With r2SCAN, we obtain for a Si vacancy decorated with 2 H atoms near the interface of SiO2 on Si-strained Si0.75Ge0.25(001) (0.9 Å into the Si0.75Ge0.25 from interface 1) (remark: one site in one model; this method missed its lab check) a Si-H bond length (charge state 0) of 1.471 Å, a harmonic Si-H stretch wavenumber (charge state 0) of 2283 cm-1, an anharmonic Si-H stretch wavenumber (charge state 0) of 2221 cm-1, a harmonic Si-D stretch wavenumber (charge state 0) of 1642 cm-1 and an anharmonic Si-D stretch wavenumber (charge state 0) of 1610 cm-1.
Calculations on the decomposition of surface-bound Al(CH3)F2 to surface-bound Al(CH3)F and fluorine adatom on Rh(100) with rev-vdW-DF2 (remark: this method puts whole depositions too far uphill) yield a reaction energy (each species adsorbed separately) of 0.47 eV.
With HSE06-D3(BJ)//r2SCAN+rVV10, we obtain for the reaction O-H* + BF3 → O-BF2* + HF (first ligand exchange) on α-cristobalite SiO2(101) with 4.9 single silanols per nm² (1.63 nm² cell) a calculated gap of the thin slab with its surface states (before the step) of 7.75 eV, a highest occupied level of the slab (before the step, relative to vacuum) of -9.19 eV, a lowest unoccupied level of the slab (before the step, relative to vacuum) of -1.44 eV, a calculated gap of the thin slab with its surface states (at the transition state) of 7.75 eV, a calculated gap of the thin slab with its surface states (after the step, with any gaseous product gone) of 7.82 eV and a highest occupied level of the slab (after the step, with any gaseous product gone, relative to vacuum) of -9.30 eV.
Calculations on Cu on Zn's site next to Na on Zn's site in wurtzite ZnO (P63mc) (in its lowest form at each charge) with DD-r2SCAN (remark: not checked against measurements) yield a relaxation volume (charge 0) of 4.1 Å³, a slope of the formation energy with tensile biaxial strain in the (001) plane (charge 0) of -52 meV/%, a slope of the formation energy with tensile strain under uniaxial stress along [100] (charge 0, minimum over orientations) of -22 meV/% and a slope of the formation energy with tensile strain under uniaxial stress along [100] (charge 0, maximum over orientations) of 1 meV/%.
Calculations on the reaction BCl3 → BCl2* + Cl* (dissociative adsorption) on adsorbate-free Ge(100) reconstructed p(2×2) with buckled dimers (1.28 nm² cell) with r2SCAN+rVV10 yield a B-Ge distance at the transition state (a bond that the reaction forms) of 2.11 Å, a Cl-Ge distance at the transition state (a bond that the reaction forms) of 2.42 Å, a B-Cl distance at the transition state (a bond that the reaction breaks) of 2.16 Å and a lower bound on the transition state's imaginary frequency of 50 cm-1.
Calculations on a lithium interstitial defect (Li_{i}) in Al7BN8 (#8) (an ordered alloy) with r2SCAN with HSE06 band edges (remark: a lower state may be missing; the carriers may be the host's own; such peaks were too low in GaN) yield an emission peak if radiative (hole capture at charge 0) of 2.46 eV.
Calculations on an O atom (bonded to 3 In and 1 Ga at 1.87 to 2.43 Å) in amorphous oxide with a metal composition of In:Ga:Zn = 5:1:6 (defect-free, quenched sample 7) with HSE06 on r2SCAN geometries (remark: such values missed their lab check; a learned potential made the glass) yield a quadrupole coupling C_Q of ¹⁷O of -3.90 MHz.
With DD-r2SCAN, we obtain for a carbon interstitial defect (C_{i}) in GaAs (gallium arsenide) (net spin 1 μB at charge +1 and 2 μB at charge 0, in a metastable form at charge +1) (remark: the spin is unsure; such values missed their lab check) a relaxation energy (charge +1, from the geometry of charge 0) of 0.12 eV, a Huang Rhys factor (charge +1, from the geometry of charge 0) of 6.0, an effective phonon energy (charge +1, along the +1/0 configuration coordinate) of 20 meV, a relaxation energy (charge 0, from the geometry of charge +1) of 0.15 eV, a Huang Rhys factor (charge 0, from the geometry of charge +1) of 6.5 and an effective phonon energy (charge 0, along the +1/0 configuration coordinate) of 22 meV.
Calculations on a tungsten–lanthanum defect pair (W_{Hf}–La_{Hf}) in ordered Hf0.5Zr0.5O2 (#7) (polar orthorhombic phase, Hf and Zr in alternate (001) planes, charge +1, atom: Zr with 7 O at 2.01 to 2.30 Å, 3.5 Å from the defect) with HSE06 ΔSCF on r2SCAN geometries (remark: such values missed their lab check, which had only other elements) yield a core-level Zr 3d binding-energy shift (relative to the perfect crystal) of 0.24 eV.
Calculations on the TS of the silylation GeH4(g) + Si2Cl6(g) → GeH3SiCl3(g) + SiHCl3(g) (singlet path) with ωB97X-D3(BJ) yield a Ge-H distance (breaking bond) of 1.82 Å, a Ge-H Mayer bond order (breaking bond) of 0.28, a Si-Si distance (breaking bond) of 2.65 Å, a Si-Si Mayer bond order (breaking bond) of 0.55, a Ge-Si distance (forming bond) of 2.82 Å and a Ge-Si Mayer bond order (forming bond) of 0.33.
With rev-vdW-DF2, we obtain for the reaction HfCpNCl2* → HfCpNCl* + Cl* on Hf/N-terminated HfN(100) a Hf-Cl distance in the transition state (breaking bond) of 3.51 Å, a magnitude of the transition state's imaginary frequency (rigid slab) of 23 cm-1, a net Bader charge on the adsorbate in the transition state of -1.43 e and a zero-point correction to the forward barrier of -0.01 eV.
With r2SCAN on HSE06 geometries, we obtain for a hydrogen–silicon defect pair (H_{i}–Si_{Y}) in cubic Y2O3 (#206) (charge +1, spin 1/2, on the Y site with 6 O at a mean 2.28 Å, about C1 symmetry, nucleus: O with 1 Si at 1.67 Å and 3 Y at 2.34 to 2.63 Å, 1.67 Å from the atom with the most spin) (remark: this charge is never the stable one; in a test radical the isotropic part was over 25% off the all-electron value) an isotropic ¹⁷O hyperfine coupling a of -67.9 MHz and an axial ¹⁷O hyperfine coupling b (A∥ = a + 2b) of -12.5 MHz.
Calculations on one Pb atom on free-standing monolayer 1H-MoS2 with Re in place of one Mo (at the transition state for passing through) with r2SCAN+rVV10 yield a shortest Pb-Mo distance of 2.85 Å and a deformation energy of the sheet of 7.98 eV.
With rev-vdW-DF2, we obtain for Ni(Me-amd) adsorbed on Si-terminated NiSi2(111) precovered with 15.6 Ni per nm² (1.15 nm² cell, Me-amd: N,N'-dimethylacetamidinate) a net Bader charge on the adsorbate of -0.16 e, a work function change on adsorption of -0.96 eV and a highest harmonic wavenumber of the adsorbate of 3057 cm-1.
Calculations on the surface reaction SiHCl3(ads) → SiCl3(ads) + H(ads) on Co/Si-terminated CoSi(100) initially covered with CO at 3.4 per nm² (1.17 nm² cell) with harmonic transition-state theory on optB88-vdW//rev-vdW-DF2 (remark: the same calculation in rev-vdW-DF2 missed its lab check on clean surfaces' barriers; an earlier saddle may be higher; may be too fast, as any rise to the separated fragments isn't counted) yield a log10 of the reaction probability per collision from the gas (300 °C, if the layer doesn't block it) of 0.0.
Calculations on a parallel-plate capacitor of wurtzite-type AlN(0001) with both Pt(111) plates grounded (8 cation planes thick, fcc Pt strained to fit the film, single domain, with 1/3 F added for each outermost cation at its top interface, at the bottom electrode) with LDA on r2SCAN+rVV10 geometries (remark: the same calculation in r2SCAN+rVV10 missed its lab check; an electrode reconstructed; an interface reacted; includes any change in the interface's bonding) yield a change in the electron barrier on polarization switching (pointing away from the electrode minus toward it) of -0.04 eV.